compound; symmetry; method; result
orthorhombic RuTaP; Pnma; DFT (r2SCAN); "mean Bader charge (Ta) 1.41 e; mean Bader charge (Ru) -0.45 e; mean Bader charge (P) -0.96 e"
monoclinic La6N2Se3S; C2/m; DFT (r2SCAN); "mean Bader charge (La) 1.59 e; mean Bader charge (N) -1.89 e; mean Bader charge (Se) -1.39 e; mean Bader charge (S) -1.59 e"
LaPd2Pt3; P6/mmm; DFT (r2SCAN); "mean Bader charge (La) 1.78 e; mean Bader charge (Pd) -0.20 e; mean Bader charge (Pt) -0.46 e"
tetragonal RhCoY2; P4/mmm; DFT (r2SCAN); "mean Bader charge (Y) 1.52 e; mean Bader charge (Co) -1.23 e; mean Bader charge (Rh) -1.82 e"
Zn3Ga2Al3; Immm; DFT (r2SCAN); "mean Bader charge (Zn) -0.32 e; mean Bader charge (Ga) -0.34 e; mean Bader charge (Al) 0.55 e"
TlCdGeBr5; C2/c; r²SCAN+rVV10; "mean Bader charge (Tl) 0.73 e; mean Bader charge (Cd) 1.03 e; mean Bader charge (Ge) 1.03 e; mean Bader charge (Br) -0.56 e"
orthorhombic AlCu5Y; Pnma; DFT (r2SCAN); "mean Bader charge (Y) 1.70 e; mean Bader charge (Cu) -0.55 e; mean Bader charge (Al) 1.06 e"
LiPt2Al; I4/mmm; DFT (r2SCAN); "mean Bader charge (Li) 0.85 e; mean Bader charge (Pt) -1.51 e; mean Bader charge (Al) 2.18 e"
hexagonal InAu3Ag3; P6_3/m; DFT (r2SCAN); "mean Bader charge (Ag) 0.05 e; mean Bader charge (Au) -0.25 e; mean Bader charge (In) 0.62 e"
orthorhombic Pt4Sc2Si3; Cmce; DFT (r2SCAN); "mean Bader charge (Sc) 1.69 e; mean Bader charge (Pt) -1.57 e; mean Bader charge (Si) 0.96 e"
rhombohedral W2ZrBa2N6; R-3m; DFT (r2SCAN); "mean Bader charge (Ba) 1.53 e; mean Bader charge (Zr) 2.54 e; mean Bader charge (W) 1.82 e; mean Bader charge (N) -1.54 e"
rhombohedral AcNaTe2; R-3m; r²SCAN+rVV10; "mean Bader charge (Na) 0.86 e; mean Bader charge (Ac) 1.91 e; mean Bader charge (Te) -1.39 e"